r2SCAN gives Rh5In4Li2NaF30 (space group P-3, #147) a rigidity modulus of 26 GPa and an elastic modulus of 66 GPa.
r2SCAN predicts that Ta2Ba5O10 (space group Ama2, #40) has a rigidity modulus of 32 GPa and an elastic modulus of 85 GPa.
r2SCAN+U predicts that Nb15CrNi8O48 (space group P1, #1) has a bulk modulus B of 166 GPa.
r2SCAN+D4 predicts that SbAsO4 (space group P21/m, #11) has an E_exf of 27.2 meV Å⁻² and an E_exf (no vdW term) of 14.4 meV Å⁻².